Cd2Zn3SSe4 (R3m), neutral Cd vacancy (next to 4 Se), 30-atom cell / LDA (remark: doubtful) / net spin magnetisation per cell 0.398 μ_B / max. atomic spin moment m_s 0.101 μ_B
Cs2PoI6 (Fm-3m), Ta substituting for Po, 1 in 4 / PBEsol (remark: doubtful: the moment doesn't fit the electron count, so bands are partly filled on this k-mesh) / net spin magnetisation per cell 0.753 μ_B / max. atomic spin moment m_s 0.531 μ_B
cubic Fr2SiCl6 (Fm-3m), sulfur replacing chlorine (S_Cl), 1 in 24 / HSE06 / net spin magnetisation per cell 1 μ_B / max. atomic spin moment m_s 0.554 μ_B
TaFePt14 (P4/mmm), neutral N interstitial, 32-atom cell / HISS / net spin magnetisation per cell 15.93 μ_B / max. atomic spin moment m_s 3.898 μ_B
CsScMnBr6 (P312), Cl substituting for Br, 16.7% Cl / LDA / net spin magnetisation per cell 5 μ_B / max. atomic spin moment m_s 4.771 μ_B
triclinic KH4MnO2Cl3 (P-1), neutral interstitial helium (He_i), 44-atom cell / PBEsol / net spin magnetisation per cell 20 μ_B / max. atomic spin moment m_s 4.271 μ_B
delta-gallium selenide, cadmium replacing gallium (Cd_Ga) (site 2 of 4), 12.5% Cd / PBEsol+D3(BJ) (remark: doubtful) / net spin magnetisation per cell 0.000 μ_B / max. atomic spin moment m_s 0.000 μ_B
cubic Fr2ScInCl6 (Fm-3m), neutral native francium interstitial (Fr_i), 30-atom cell / PBEsol (remark: doubtful: the moment doesn't fit the electron count, so bands are partly filled on this k-mesh) / net spin magnetisation per cell 0.557 μ_B / max. atomic spin moment m_s 0.148 μ_B